monoclinic ScOF [P21/c] by r²SCAN → d_min(F–first shell) 2.136 Å, longest F bond length in the first coordination shell 2.276 Å